Simulation summary

Crystal; Symmetry; System; Functional; Remark; Result; experiment
RuNiSi₂; Pmn2₁; -; GGA-PBE; -; volume per atom 13 A^3/atom; -
Hg₃AsSe₄I; P6₃mc; under 4.5 GPa pressure; GGA-PBEsol; -; volumetric strain -12.76 %; -
Li₂AgF₄; Cmmm; -; SevenNet-0 (machine-learned potential); without LO-TO splitting; maximum zone-center phonon frequency (no LO-TO splitting) 399 1/cm; -
SbGaNP; Pm; -0.75% [001] uniaxial strain; MACE-MPA-0 (machine-learned potential); -; volume per atom 19 A^3/atom; -
AlVC2; P3m1; +2% biaxial strain in the (0001) plane; GGA-PBEsol; -; strain along the (0001) plane normal -1.107 %; -
ZrSe₂; -; two-dimensional crystal; GGA-PBE; without LO-TO splitting; maximum zone-center phonon frequency (no LO-TO splitting) 249 1/cm; -
Cu₃Bi₃Sn₂; P4mm; -; DFT-LDA; -; density of states N(E) averaged over approximately EF ± 0.2 eV 0.476 states/eV per atom; -
RbAu; Pm-3m; +2.25% biaxial strain in the (001) plane, other dimensions held; GGA-PBE; -; calculated minimum direct band gap 1.912 eV; -
high quartz (SiO₂); -; (10-10)-plane biaxial strain: -1.2%; GGA-PBEsol; -; calculated band gap 5.6 eV; unstrained SiO2 (phase not stated): band gap = 9.0 eV (300 K)
CoPtNi₂; R-3m; -; GGA-PBE; -; E_form 0.0 eV/atom; -
TiO₂(B); -; (001)-plane biaxial strain: +3%; GGA-PBEsol; -; "strain energy 21.82 meV atom⁻¹; mean biaxial stress (tension positive) 9.477 GPa"; -
Hf₃Ti₂Ga₃; P6₃/mcm; (0001)-plane biaxial strain: -1.6%; r²SCAN; -; "density of states N(E) averaged over approximately EF ± 0.4 eV 0.597 states/eV per atom; spin polarization near the Fermi level -6.37 %; maximum local spin moment 0.533 Bohr magnetons"; -
B1 InSb; -; -; MACE-MPA-0 (machine-learned potential); -; "G_VRH 18.09 GPa; Hill Young's modulus EH 47.98 GPa; C11 104.1 GPa; C12 16.93 GPa; C44 9.09 GPa; Poisson's ratio (Voigt–Reuss–Hill average) 0.326"; "InSb (F-43m): shear modulus = 23 GPa (isotropic average); InSb (sphalerite, F-43m): Poisson's ratio = 0.27; InSb (zincblende, F-43m): Young's modulus = 61.9 GPa (isotropic polycrystal average)"
Ruddlesden–Popper Sr₃V₂O₇; -; -; revPBE; -; volume per atom 13 A^3/atom; -
Al₃AsSb₂; Cc; -; GGA-PBEsol; -; "mh* (harmonic average over directions) 0.193 m₀; energy difference ΔE with respect to the Imm2 ordered configuration -2.486 meV atom⁻¹"; -
Cs2AgYF6; P4/mmm; P4/mmm order with 33% unlike pairs; PET-OMAD-S (machine-learned potential); -; energy difference ΔE with respect to the Fm-3m ordered configuration 36.50 meV atom⁻¹; -